Calculated properties

a-Al₂O₃ slab with 7.2 surface OH per nm², reaction PhCOOH → C7H5O2* + H* (by O-H scission; PhCOOH = benzoic acid), 1.11 nm² cell, gas at 10 Pa; transition-state theory on optB88-vdW//r²SCAN+rVV10 (remark: r2SCAN+rVV10 missed its lab check on sticking probabilities; includes a surface proton's move; one patch of a glass that a learned potential made; other bonds change too; the slab has a lower form); log10 of the rate constant of the reaction from the adsorbed state in s⁻¹ (250 °C): 10.6
gas-phase dissociation GaH(OtBu) → GaH + OtBu; r²SCAN-D4//ωB97X-D3(BJ) (remark: not checked against measurements); bond dissociation energy at 0 K: 2.52 eV
the product complex of the gas-phase silylation Al(CH3CH(CH3)O)(CH3)2 + Si2H6 → Al(SiH3)(CH3)2 + SiH3OCH(CH3)2, singlet; PBE0-D3(BJ)//ωB97X-D3(BJ) (remark: not checked against measurements); enthalpy at 298 K relative to the separated reactants: -31.5 kJ/mol
the aqueous cleavage of the Ge-H bond of GeH(GeH3)F-H (a cluster model of germanium) by F⁻, 3 further explicit waters, etchant at 1 mol/L, associative path; LC-ωPBE-D3(BJ)/SMD//B3LYP-D4 (remark: this method missed its lab check); Gibbs energy of the reactant complex relative to the separated reactants (25 °C): 39.8 kJ/mol; Gibbs energy of the intermediate relative to the separated reactants (adduct, 25 °C): 25.0 kJ/mol; Gibbs energy of the second transition state relative to the separated reactants (Ge-H breaks and H transfer, 25 °C): 171.0 kJ/mol; Gibbs energy of the product complex relative to the separated reactants (25 °C): 7.1 kJ/mol
isolated neutral Li–Ni diatomic system, lowest electronic state found, classical scattering by the repulsive part of the potential, by centre-of-mass energy; scalar-relativistic PBE0 (remark: not checked against measurements); momentum-transfer cross section (at 100 eV): 1.42 Å²; momentum-transfer cross section (at 300 eV): 0.728 Å²; momentum-transfer cross section (at 1000 eV): 0.301 Å²; momentum-transfer cross section (at 3000 eV): 0.117 Å²
low-density amorphous structure of InGaZnO₄ at 5.24 grams per cubic centimetre, In atom (bonded to 5 O; 2.64 Å from the defect) at interstitial H (charge +1; as a hydroxyl; nearest metals Zn at 2.6 Å, In at 2.6 Å, In at 2.7 Å, Zn at 2.9 Å and Zn at 3.1 Å); LAK on r²SCAN geometries (remark: such values missed their lab check, which had only other elements; a learned potential made the glass); quadrupole coupling C_Q of ¹¹⁵In: -142 MHz
reaction MoCp(CO)2(NO)* → Mo(cyclo[CCHCHCHCH])(CO)2(NO)* + H* on Mo(321); rev-vdW-DF2 (remark: this method missed its lab check; it probably has a faster way to split); activation barrier from the adsorbed reactant: 1.18 eV; energy of the transition state relative to the gas-phase reactant: -5.13 eV
gas-phase dissociation Si(NMe2)3(OEt)⁺ → Si(NMe2)3 + OEt⁺ (rearranged); ωB97M-V//ωB97X-D3(BJ) (remark: not checked against measurements); dissociation energy at 0 K: 4.25 eV
unimolecular decomposition of isolated NbS⁺ to Nb and S⁺; ωB97M-V//ωB97X-D3(BJ) (remark: not checked against measurements); dissociation energy at 0 K: 8.43 eV
single Pt atom on a free-standing 1H-MoS₂ sheet one layer thick, with one S vacancy on its upper face, stretched 6% biaxially; RPBE on r²SCAN+rVV10 geometries (remark: the same calculation in r2SCAN+rVV10 missed its lab check); binding energy (at its deepest site, against the free atom, positive if bound): 5.41 eV; energy relative to the free atom (at the transition state for passing through): -2.91 eV
La/Ta co-substituted Pca2₁ Hf₀.₅Zr₀.₅O₂ (La on 3.12% of cation sites, Ta on 3.12% of cation sites), stress-free, one quasi-random Hf15Zr15LaTaO64 cell; r²SCAN (remark: not checked against measurements); lattice constant a: 5.282 Å; lattice constant b: 5.069 Å; lattice constant c: 5.096 Å
Al(acac) adsorbed on Ru(10-11), acac: acetylacetonate; optB88-vdW//rev-vdW-DF2 (remark: the same calculation in rev-vdW-DF2 missed its lab check); formation energy (against Al(s), CH4(g), H2O(g) and H2(g)): 1.14 eV
gas-phase abstraction pathway from SiCl(CH₃)₃ + SiH₃ to Si(CH₃)₃ + SiH₃Cl; transition-state theory with Eckart tunneling on ωB97M-V//ωB97X-D3(BJ); log10 of the rate constant in cm³ molecule⁻¹ s⁻¹ (100 °C, high-pressure limit): -27.0; log10 of the rate constant in cm³ molecule⁻¹ s⁻¹ (200 °C, high-pressure limit): -24.1; log10 of the rate constant in cm³ molecule⁻¹ s⁻¹ (300 °C, high-pressure limit): -22.2; log10 of the rate constant in cm³ molecule⁻¹ s⁻¹ (400 °C, high-pressure limit): -20.8
Si-I, substitutional Bi complexed with a F interstitial (Bi_{Si}–Fᵢ), charge 0, atom: F with 1 Si at 1.73 Å, part of the defect; PBEsol ΔSCF on r²SCAN geometries (remark: such values missed their lab check, which had only other elements; one k-point can split like atoms by about 0.3 eV); core-level F 1s binding-energy shift (relative to interstitial F at charge +1): -3.01 eV
amorphous Si₃N₄ with NH₂ and NH surface densities of 4.3 and 4.3 nm⁻², respectively, surface N atom (bonded to 3 Si, and to Hf of the adsorbate; 1.5 Å below the adsorbate-free surface's top heavy atom) beside intact adsorbed HfF4, coverage 0.86 per nm²; r²SCAN ΔSCF on r²SCAN+rVV10 geometries (remark: its lab check passed, but had no case like this; one small patch, and a learned potential made the glass; the surface is metastable, as it has a lower form); core-level N 1s binding energy (from the vacuum level of the adsorbate-free surface, calibrated to one measured line): 401.87 eV; core-level N 1s binding-energy shift (relative to the substrate's own line): 0.85 eV; initial-state part of the N 1s shift (relative to the substrate's own line): 1.01 eV; final-state (screening) part of the N 1s shift (relative to the substrate's own line): -0.16 eV
gaseous SF4, name: sulfur tetrafluoride; CCSD(T)//ωB97X-D3(BJ); adiabatic ionization energy: 11.78 eV; adiabatic electron affinity: 1.47 eV
cubic NiAl (space group Pm3̄m, No. 221), vacancy-mediated Mg diffusion, on Ni's site, paired with a vacancy of Ni; PBEsol on r²SCAN geometries (remark: not checked against measurements; an upper bound; activation energies built on it missed their lab check); migration barrier (in all three dimensions): 2.69 eV; top of the highest hop in which the guest moves (above the lowest guest-vacancy pair): 1.27 eV
Cl-covered W(110) (3.5 Cl atoms per nm² on the terrace), etch step *WO2Cl + *Cl → WO2Cl2(g) (the W is an adatom, and takes Cl from the terrace), 1.13 nm² cell; transition-state theory on r²SCAN+rVV10 (remark: not checked against measurements; the products lie above the transition state); log10 of the rate constant of crossing the barrier in s⁻¹ (25 °C): 4.1; log10 of the rate constant of crossing the barrier in s⁻¹ (250 °C): 7.8; log10 of the rate constant of crossing the barrier in s⁻¹ (600 °C): 9.7
gas-phase ion-pair formation e⁻ + HfBr(NMe2) → Hf(NMe2)⁺ + Br⁻ + e⁻; PBE0-D3(BJ)//ωB97X-D3(BJ) (remark: not checked against measurements; the spin-orbit correction may lower a closed shell slightly too much); thermochemical threshold energy at 0 K: 7.19 eV
the gas-phase reaction SnMe3(CH2SiMe3) → SnMe3 + CH2SiMe3; PBE0-D3(BJ); bond dissociation enthalpy at 298 K: 287.5 kJ/mol; reaction entropy at 298 K and 1 bar: 198 J/(mol K)
wurtzite GaN alloyed with Ca and Ta at 4.17% and 2.08% of the cation sites, respectively, stress-free, one quasi-random Ga45Ca2TaN48 cell; LDA (remark: not checked against measurements); electromechanical coupling kt²: 2.2 %
the reaction Pt(CH2CHCH2)2* → Pt(CH2CHCH2)(CH2CHCH)* + H* on Si-terminated PtSi(011) (axes b < a < c); r²SCAN+rVV10//rev-vdW-DF2 (remark: this method puts whole depositions too far uphill); reaction energy (each species adsorbed separately): -0.48 eV
aqueous Si-N bond scission in Si(NH₂)(OH)₂-NHSiH₃ (a cluster representing silicon nitride) by HF in the presence of H₃O⁺, 3 further explicit waters, etchant at 1 mol/L, its parts already together, associative path; PBE0-D3(BJ)/SMD//B3LYP-D4 (remark: this method missed its lab check; probably overstates the barrier, as another protonated group would leave first; rough, as its top isn't a saddle; ωB97M-V's Si-N barriers are far below those from measured etch rates); Gibbs energy barrier at 25 °C (largest rise from the reactants or any minimum reached first): 19.7 kJ/mol; log10 of the Eyring rate per bond in s⁻¹ (25 °C, 1 mol/L of preassociated etchant): 9.3
NiSi(010) (clean surface, Pnma indexing, b = shortest axis), surface Ni atom (bonded to 4 Si, and to C and Al of the adsorbate; 0.3 Å above the adsorbate-free surface's top heavy atom) beside intact adsorbed AlMe3, coverage 0.89 per nm²; r²SCAN on r²SCAN+rVV10 geometries (remark: the thin slab distorts; the surface is metastable, as it has a lower form; at best metastable, as a reacted form is lower); Bader charge of Ni (ground state): -0.55 e; Bader charge of Ni (with the core hole, counting its charge): -0.12 e
Hf_Al at the 180° domain wall parallel to (101̄0) in hexagonal wurtzite AlN, the zigzag inversion boundary IDB*, charge +1, one defect per 185 Å² of wall; LDA on r²SCAN+rVV10 geometries (remark: not checked against measurements; uncorrected for its images' field, which can attract the wall); binding energy to the wall (positive if they attract): 0.029 eV; size of its energy difference between the two domains: 0.000 eV
gas-phase reaction B(iPr)3 → B(iPr)2 + iPr; a collision-limit estimate on CCSD(T)//PBE0-D3(BJ) (remark: not checked against measurements); log10 of an upper bound on the high-pressure rate constant in s⁻¹ (200 °C): -23.1; log10 of an upper bound on the high-pressure rate constant in s⁻¹ (300 °C): -15.4; log10 of an upper bound on the high-pressure rate constant in s⁻¹ (400 °C): -9.9
dissociative electron attachment to gas-phase MoO(OH)₂ yielding Mo(OH)₂⁻ + O; r²SCAN-D4//ωB97X-D3(BJ) (remark: not checked against measurements; a ground state's spin is unsure); thermochemical threshold energy at 0 K: 6.31 eV
amorphous In-Zn oxide (In:Zn = 1:1), In atom (bonded to 6 O; 3.89 Å from the defect) at an O vacancy (charge 0; the missing O was bonded to 1 In and 3 Zn; nearest metals In at 1.7 Å, Zn at 1.7 Å, Zn at 1.7 Å, Zn at 2.6 Å and Zn at 3.3 Å); HSE06 on r²SCAN geometries (remark: such values missed their lab check, which had only other elements; a learned potential made the glass); quadrupole coupling C_Q of ¹¹⁵In: -172 MHz
the gas-phase dissociative ionization e⁻ + Ru(MeCp)2 → Ru(MeCp) + MeCp⁺ + 2 e⁻; ωB97M-V//ωB97X-D3(BJ) (remark: not checked against measurements; a ground state's spin is unsure); thermochemical threshold energy at 0 K: 13.86 eV
isolated neutral Kr–Tl diatomic system, lowest electronic state found, relative to the separate atoms; scalar-relativistic Hartree-Fock (remark: not checked against measurements); interaction energy (0.8 Å apart): 672.9 eV; interaction energy (0.9 Å apart): 417.9 eV; interaction energy (1 Å apart): 264.8 eV
NH₃/monolayer WSe₂, freestanding, coverage 0.66 per nm², intact; HSE06-D3//r²SCAN+rVV10 (remark: not checked against measurements); adsorption energy (negative if bound): -0.20 eV
amorphous In-Zn mixed oxide with a molar In-to-Zn ratio of 5:1, In atom (bonded to 5 O and 1 H; to 5 O without the defect; 1.92 Å from the defect) at interstitial H (charge -1; as H on metal; nearest metals In at 1.9 Å, In at 1.9 Å, In at 2.1 Å, In at 3.0 Å and In at 3.2 Å); r²SCAN (remark: not checked against measurements; a learned potential made the glass; usually not the lowest form at this charge; without the cell's charged background, about 0.2 eV higher per unit of positive charge; with the core hole its sign may differ); initial-state In 1s binding-energy shift (relative to its element's mean in the defect-free film): 0.08 eV; initial-state In 1s binding-energy shift (relative to the same atom without the defect): -0.04 eV